DFT results

| Compound | Space group | Case | Theory | Result |
|---|---|---|---|---|
| MnFeGe2 | P21 | (010) surface | r²SCAN | surface energy 1.0 J/m² |
| Os1 Sb5 Ti10 | I422 | (301) surface | r²SCAN | surface energy 1.5 J/m² |
| Ba2 Ca1 Rh1 | Immm | - | r²SCAN | bulk modulus 14 GPa |
| Al4 Li3 Rh1 | I4/mmm | (112) surface | r²SCAN | surface energy 1.1 J/m² |
| P1 Sc1 Ti1 | P4/nmm | spin-unpolarized | r²SCAN | bulk modulus 127 GPa |
| CuZn2InSe4 | I-42m | - | r²SCAN | shear modulus 27 GPa; Young's modulus 70 GPa |
| Cu1 Fe1 O6 Pb2 Sr2 | Pnc2 | - | r2SCAN+U | density 7.17 g/cm³; energy above competing phases 5 meV/atom |
| As4 S3 | Pnma | (010) surface | r2SCAN+rVV10 | surface energy 0.2 J/m² |